DFT results

Q: What does PBEsol+DMFT give for In5NiY3(10-10) surface (P-62m) (6.4 Å thick)?
A: The max. long-lived d moment (PM state) is 0.066 μ_B, the highest instantaneous on-site magnetic moment of the d electrons is 1.009 μ_B and the quasiparticle mass enhancement is 1.026.

Task: estimate the DFT-r2SCAN result for LaSi4Sr(100) surface (I-4m2) (8.7 Å thick).
Answer: density of states within about 0.2 eV of the Fermi energy 0.446 states/eV per atom